| Formula | Space group | Case | Functional | Remark | Result |
|---|---|---|---|---|---|
| trigonal Sn<sub>7</sub>Ge<sub>4</sub>Si | P3m1 | - | GGA-PBEsol | - | lowest ω<sub>opt</sub>(Γ) (< 0 if imaginary) 25.86 cm⁻¹ |
| NbCo4Al | F-43m | +1.5% uniaxial strain along [001], other dimensions held | r²SCAN | - | lowest ω<sub>opt</sub>(Γ) (< 0 if imaginary) 26.04 cm⁻¹ |
| rhombohedral Sc<sub>2</sub>MgS<sub>4</sub> | R3m | - | r²SCAN | - | lowest ω<sub>opt</sub>(Γ) (< 0 if imaginary) 66.33 cm⁻¹; average ε<sub>∞</sub> 5.685; orientationally averaged refractive index in the long-wavelength limit 2.384 |
| monoclinic BaNb<sub>2</sub>O<sub>6</sub> (barium metaniobate) | C2/m | - | MACE-MPA-0 (machine-learned potential) | - | lowest ω<sub>opt</sub>(Γ) (< 0 if imaginary) 81.50 cm⁻¹ |
| trigonal PtPd<sub>2</sub> | P-3m1 | +3% isotropic strain within the (0001) plane | SevenNet-0 (machine-learned potential) | - | lowest ω<sub>opt</sub>(Γ) (< 0 if imaginary) 66.24 cm⁻¹ |
| LiLa2CuO2S2 | P-4m2 | -1.6% biaxial strain in the (100) plane | GGA-PBEsol | - | lowest ω<sub>opt</sub>(Γ) (< 0 if imaginary) 78.56 cm⁻¹; average ε<sub>∞</sub> 6.628; orientationally averaged refractive index in the long-wavelength limit 2.575 |
| Ti10CdIn | C2/m | -3% uniaxial strain along [100], other dimensions held | PET-OMAD-S (machine-learned potential) | doubtful: it relaxed to a cell whose proportions differ from the given one's by over 8% | lowest ω<sub>opt</sub>(Γ) (< 0 if imaginary) 78.93 cm⁻¹ |
| Ni5ZnAl2 | Cmmm | - | SevenNet-l3i5 (machine-learned potential) | - | lowest ω<sub>opt</sub>(Γ) (< 0 if imaginary) 107.9 cm⁻¹ |
| monoclinic In<sub>3</sub>AlAs<sub>4</sub> | Pm | - | PET-MAD-S 1.6 (machine-learned potential) | - | lowest ω<sub>opt</sub>(Γ) (< 0 if imaginary) 45.67 cm⁻¹ |
| Cu2CdGeSeTe3 | Cm | +1.5% biaxial strain in the (001) plane, other dimensions held | r²SCAN | - | lowest ω<sub>opt</sub>(Γ) (< 0 if imaginary) 47.02 cm⁻¹ |
| cubic AuLi<sub>2</sub>Zn | F-43m | - | GGA-PBEsol | - | lowest ω<sub>opt</sub>(Γ) (< 0 if imaginary) 135.0 cm⁻¹; λ<sub>e</sub>-ph 0.450; conduction-electron mean free path at 300 K 10.21 nm |
| orthorhombic ZrV<sub>2</sub>C<sub>2</sub> | Immm | lattice fixed to that of TiV<sub>2</sub>C<sub>2</sub> | GGA-PBEsol | - | lowest ω<sub>opt</sub>(Γ) (< 0 if imaginary) 195.2 cm⁻¹ |
| cubic Na<sub>2</sub>SrOsO<sub>6</sub> | Fm-3m | - | MACE-MPA-0 (machine-learned potential) | - | lowest ω<sub>opt</sub>(Γ) (< 0 if imaginary) -148.6 cm⁻¹ |
| HfAuCuAl | F-43m | - | MACE-MPA-0 (machine-learned potential) | - | lowest ω<sub>opt</sub>(Γ) (< 0 if imaginary) 92.12 cm⁻¹ |
| cubic WPdNi<sub>4</sub> | F-43m | - | EAM (force field) | - | lowest ω<sub>opt</sub>(Γ) (< 0 if imaginary) 71.18 cm⁻¹ |
| rhombohedral HfGeS<sub>2</sub> | R-3m | lattice fixed to that of HfSnS<sub>2</sub> | r²SCAN | - | lowest ω<sub>opt</sub>(Γ) (< 0 if imaginary) -66.54 cm⁻¹ |